With r²SCAN+rVV10//rev-vdW-DF2, we obtain for the reaction IrCp(CO)2* → Ir(cyclo[CCHCHCHCH])(CO)2* + H* on Ir(111) precovered with 1.9 (Cp) per nm² (surface cell area 1.61 nm²) (remark: the same calculation in rev-vdW-DF2 missed its lab check on clean surfaces' barriers; an adsorbate's ring lies on the surface, and has nearly left its metal; the layer has a lower arrangement that the search missed) a forward activation barrier from the adsorbed reactant of 0.52 eV.